Computed values

| compound | symmetry | case | theory | remark | result | measured |
|---|---|---|---|---|---|---|
| Hf2ZrO6 | #164 | - | DFT-r2SCAN | - | volume 11 Å³ per atom | - |
| CdSiAsCl | #156 | at p = 2 GPa | DFT (LDA) | doubtful | density of states within about 0.2 eV of the Fermi level 0.278 states/eV per atom | - |
| zinc-blende indium monoantimonide | - | - | DFT-PBE | - | energy of formation -0.1 eV per atom | formation enthalpy -30.5 kJ/mol (298.15 K) |
| Co3Ni4Cu3 | #156 | -3% (0001) biaxial strain | DFT-PBEsol | - | strain normal to the (0001) plane 1.915 % | - |